formula	case	functional	remark	result
near-interface P vacancy in a pseudomorphic In0.5Ga0.5P/GaAs(001) heterostructure	0.7 Å into In0.5Ga0.5P from interface no. 1, site having 3 Ga and 1 In atoms as bonding partners	HSE06	one site in one model; this method missed its lab check	effective electron correlation energy, U_eff, of the defect in charge state +2 -0.37 eV; effective electron correlation energy, U_eff, of the defect in charge state +1 1.13 eV
interstitial O2 molecule in amorphous In-Ga-Zn oxide (In:Ga:Zn = 2:1:2)	void-adjacent site average	HSE06	a learned potential made the glass; not checked against measurements, and a related check on crystals missed	effective correlation energy U 0.13 eV
interstitial H near the interface of nitrided SiO2 on the polar faces of 4H-SiC	4.7 Å into the 4H-SiC from interface 2, the C face, (000-1), of 4H-SiC against nitrided SiO2, bonded to 1 C at charge +1, bonded to 4 Si at charge -1	HSE06	one site in one model; its depth differs with its charge; this method missed its lab check	effective electron correlation energy, U_eff, of the defect in charge state 0 -1.05 eV
near-interface V_Al in a pseudomorphic Al0.25Ga0.75N/GaN(0001) heterostructure	6.1 Å into Al0.25Ga0.75N from interface 2, the N-polarity (000-1) surface of GaN adjoining Al0.25Ga0.75N, 4 N first neighbours	HSE06	one site in one model; the defect moves or rebonds away from this site; a broken-symmetry spin state; this method missed its lab check	effective electron correlation energy, U_eff, of the defect in charge state +2 0.02 eV; effective electron correlation energy, U_eff, of the defect in charge state +1 -0.30 eV
N_O near the a-Al2O3/a-In3GaZn2O8 interface	d = 0.2 Å from interface 1 into a-Al2O3, local coordination 3 × Al	TASK	one site in one model; not converged with the cell's size; the same calculation in HSE06 missed its lab check	effective electron correlation energy, U_eff, of the defect in charge state +1 0.23 eV
Al vacancy near the interface of SiO2 on the polar faces of Al0.25Ga0.75N	0.6 Å into the Al0.25Ga0.75N from interface 1, the metal face, (0001), of Al0.25Ga0.75N against SiO2, at a site bonded to 3 N + 1 O	HISS	one site in one model; includes a wider rearrangement of the stack; a broken-symmetry spin state; the same calculation in HSE06 missed its lab check	effective electron correlation energy, U_eff, of the defect in charge state +1 -0.13 eV; effective electron correlation energy, U_eff, of the defect in charge state 0 -0.17 eV
near-interfacial As vacancy in the Al2O3/InAs(001) heterostructure (In-terminated substrate)	site 2.0 Å inside InAs from interface 1, where the upper (001) face of InAs, terminated by cations, meets Al2O3, with 4 In nearest neighbours	HISS	one site in one model; a nearby site is lower; a lower state of another sort isn't counted; includes a wider rearrangement of the stack; the defect moves or rebonds away from this site; not converged with the cell's size; a charge may be bound only by the small cell; the same calculation in HSE06 missed its lab check	effective electron correlation energy, U_eff, of the defect in charge state +1 1.21 eV; effective electron correlation energy, U_eff, of the defect in charge state 0 0.06 eV
an interstitial O2 molecule in amorphous In-Ga-Zn oxide (In:Ga:Zn = 3:1:1)	mean over sites beside voids	HISS	a learned potential made the glass; not checked against measurements, and a related check on crystals missed	effective correlation energy U 0.28 eV
interstitial oxygen near the Si2N2O/Si(001) heterointerface	depth 0.3 Å in Si (interface 2), bonded to 2 Si in charge state 0 and to 2 Si in charge state -2	HSE06	one site in one model; its rebonding leaves an atom further out short of a bond; the defect moves or rebonds away from this site; this method missed its lab check	effective electron correlation energy, U_eff, of the defect in charge state -1 -2.10 eV
near-interface hydrogen interstitial in a-Al2O3/ML-MoS2	0.4 Å into the monolayer MoS2 from interface 2, bonded to 1 S at charge +1, bonded to 1 S at charge -1	HISS	one site in one model; the same calculation in HSE06 missed its lab check	effective electron correlation energy, U_eff, of the defect in charge state 0 0.35 eV
a Si vacancy near the interface of HfO2/SiO2 on Si(001)	1.7 Å into the Si from interface 1, the upper (001) face of Si against SiO2, at a site bonded to 4 Si	HISS	one site in one model; includes a wider rearrangement of the stack; not converged with the cell's size; the same calculation in HSE06 missed its lab check	effective electron correlation energy, U_eff, of the defect in charge state -1 0.70 eV
interstitial C near the interface of amorphous HfO2 on amorphous InGaZn4O7	1.1 Å into the amorphous InGaZn4O7 from interface 2, bonded to 3 O at charge +4, bonded to 1 In + 2 O at charge 0	HSE06	one site in one model; not converged with the cell's size; an unsure charge correction; its depth differs with its charge; this method missed its lab check	effective electron correlation energy, U_eff, of the defect in charge state +3 -2.34 eV
interstitial O atom near the interface of Al2O3 with GaN(0001)	3.8 Å into the amorphous Al2O3 from interface 1, the Ga face, (0001), of GaN against Al2O3, bonded to 2 Al + 1 Ga at charge 0, bonded to 2 Al + 1 Ga at charge -2	HISS	one site in one model; includes a wider rearrangement of the stack; the defect moves or rebonds away from this site; the same calculation in HSE06 missed its lab check	effective electron correlation energy, U_eff, of the defect in charge state -1 -0.95 eV
Zn_Hf near the a-HfO2/a-InGa3Zn2O8 interface	d = 0.1 Å from interface 1 into a-InGa3Zn2O8, local coordination 6 × O	HSE06	one site in one model; includes a wider rearrangement of the stack; involves a charge at which the stack's own anions bond to each other; not converged with the cell's size; this method missed its lab check	effective electron correlation energy, U_eff, of the defect in charge state +1 1.47 eV; effective electron correlation energy, U_eff, of the defect in charge state 0 0.02 eV
N_O near the a-SiO2/a-InGaZnO4 interface	6.5 Å from interface 1 in a-InGaZnO4, coordinated by 1 Ga, 1 In and 1 Zn	TASK	one site in one model; includes a wider rearrangement of the stack; not converged with the cell's size; an unsure charge correction; the same calculation in HSE06 missed its lab check	effective electron correlation energy, U_eff, of the defect in charge state +3 -1.35 eV
near-interface V_N in a pseudomorphic Al0.5Ga0.5N/GaN(0001) heterostructure	1.5 Å into Al0.5Ga0.5N off interface 2, where GaN presents its N face (000-1) to Al0.5Ga0.5N, 2×Al + 2×Ga coordination	HISS	one site in one model; the same calculation in HSE06 missed its lab check	effective electron correlation energy, U_eff, of the defect in charge state +2 -0.06 eV; effective electron correlation energy, U_eff, of the defect in charge state +1 2.85 eV; effective electron correlation energy, U_eff, of the defect in charge state 0 0.27 eV
V_Si near the interface of SiO2 on strain-relaxed Si0.75Ge0.25(001)	1.2 Å into the Si0.75Ge0.25 from interface 1, at a site bonded to 1 Ge + 1 O + 2 Si	HISS	one site in one model; includes a wider rearrangement of the stack; the carrier is trapped on other atoms nearby; its rebonding leaves an atom further out short of a bond; the same calculation in HSE06 missed its lab check	effective electron correlation energy, U_eff, of the defect in charge state +1 1.61 eV
interstitial H near the interface of SiO2 on Si0.5Ge0.5(001) strained to Si	0.9 Å into the amorphous SiO2 from interface 2, bonded to 1 O at charge +1, bonded to 1 Si at charge -1	r2SCAN	one site in one model; its rebonding leaves an atom further out short of a bond; the same calculation in HSE06 missed its lab check	effective electron correlation energy, U_eff, of the defect in charge state 0 0.30 eV
Ga vacancy near the HfO2/GaAs(110) interface	depth 7.1 Å in GaAs from interface 2, the lower (110) GaAs face in contact with HfO2, bonded to 4 As	r2SCAN	one site in one model; the defect moves or rebonds away from this site; the same calculation in HSE06 missed its lab check	effective electron correlation energy, U_eff, of the defect in charge state +2 -0.47 eV; effective electron correlation energy, U_eff, of the defect in charge state +1 0.68 eV; effective electron correlation energy, U_eff, of the defect in charge state 0 -0.33 eV; effective electron correlation energy, U_eff, of the defect in charge state -1 0.22 eV
N_O defect in a-In-Ga-Zn-O with a cation ratio of In:Ga:Zn = 2:3:1	at an O site with original bond lengths of 1.81 and 1.87 Å (Ga–O) and 2.25 Å (In–O)	HSE06	a learned potential made the glass; not checked against measurements, and a related check on crystals missed; a single hole may be bound too weakly; one site in one model	effective correlation energy U -0.76 eV
interstitial H near the amorphous Al2O3/β-Ga2O3(-201) interface	4.2 Å from interface 2 in a-Al2O3, bonded to 1 O for q = +1 and to 2 Al for q = -1	HISS	one site in one model; its depth differs with its charge; the same calculation in HSE06 missed its lab check	effective electron correlation energy, U_eff, of the defect in charge state 0 -3.07 eV
Hf on Si's site near the interface of monoclinic HfO2(001) on amorphous SiO2	d = 0.9 Å from interface 2 into a-SiO2, local coordination 4 × O	HSE06	one site in one model; this method missed its lab check	effective electron correlation energy, U_eff, of the defect in charge state -1 0.67 eV
Mo-on-Si substitution near the interface between an amorphous SiO2 overlayer and a MoS2 monolayer	d = 6.9 Å from interface 2 into a-SiO2, local coordination 4 × O	TASK	one site in one model; includes a wider rearrangement of the stack; the same calculation in HSE06 missed its lab check	effective electron correlation energy, U_eff, of the defect in charge state 0 3.02 eV
oxygen vacancy near the a-La2O3/a-SiO2 interface	d = 3.3 Å from interface 1 into a-SiO2, local coordination 2 × Si	r2SCAN	one site in one model; the same calculation in HSE06 missed its lab check	effective electron correlation energy, U_eff, of the defect in charge state +1 -0.66 eV; effective electron correlation energy, U_eff, of the defect in charge state 0 3.87 eV